Substitutional molybdenum on the niobium site (6-fold site) in Ti2NbAlC2 (space group P3m1) (1/8 substitution) was studied in GGA-PBE, where its density of states within about 0.4 eV of the Fermi energy equals 0.329 states/eV per atom.
Within rigid-ion Morse (force field), Mg3ZnSi2O8 (space group P-3m1) is found to have a volume of 10.7 Å3/atom.
A sheet of monoclinic As2Se3 (space group P21/c) (2 layers) was studied in PBE+D3, where its ionization energy equals 5.09 eV.
Within GGA-PBEsol, the (1 1 0) surface of L10 PdNi (3.8-Å-thick slab) is found to have an average distance from each atom to its closest neighbor of 2.452 angstrom, a distance between the top and bottom atomic planes of the slab of 1.992 angstrom and a shortest interatomic distance d_min of 2.411 angstrom.